Calculated properties

HSE06+D3(BJ) gives triclinic AtS [P-1] a volume of 35.5 Å³/atom.
DFT (PBEsol) gives rhombohedral AlRh3Y2 [R-3m] a density of states within about 0.2 eV of the Fermi level of 0.454 states/eV per atom, a shear modulus (Hill average) of 52.73 GPa, a Young's modulus (Hill average) of 140.8 GPa, an elastic constant C11 of 242.6 GPa, an elastic constant C12 of 74.47 GPa and an elastic constant C13 of 100.3 GPa.